| Compound | Space group | Case | Method | Remark | Lattice thermal conductivity at 200 K [W/(m K)] | Lattice thermal conductivity at 400 K [W/(m K)] | Lattice thermal conductivity at 600 K [W/(m K)] |
|---|---|---|---|---|---|---|---|
| 3C-SiC | F-43m | B_i, charge +3, no free-carrier scattering, 1e20 defects/cm³ | r²SCAN + T-matrix and Boltzmann transport | this method missed its lab check on dopants that give free carriers; the defect's scattering is probably a little low; may not be converged in the phonon mesh | 600 | 244 | 159 |